DFT results

AlCl3 adsorbed on Al-terminated Ni2Al3(10-11) was studied in rev-vdW-DF2 (remark: this method missed its lab check on binding energies), where its harmonic free energy of adsorption at 10 Pa (200 °C) equals -1.31 eV, its harmonic free energy of adsorption at 10 Pa (300 °C) equals -1.06 eV and its harmonic free energy of adsorption at 10 Pa (400 °C) equals -0.82 eV.